## alpha-Al2O3 [R-3c], H-Si pair (H_{i}–Si_{Al}), q = +1, S = 1/2, approximately C1 symmetry
r2SCAN on HSE06 geometries results
remark: this charge is never the stable one
net spin on all the Al atoms: 0.01 electrons
net spin on all the H atoms: 0.66 electrons
net spin on all the O atoms: 0.33 electrons
net spin on all the Si atoms: 0.00 electrons

## wurtzite AlN [P63mc], C on N's site, charge 0, spin 1/2, about Cs symmetry
DD-PBE0 on HSE06 geometries results
net spin on all the Al atoms: 0.14 electrons
net spin on all the C atoms: 0.61 electrons
net spin on all the N atoms: 0.24 electrons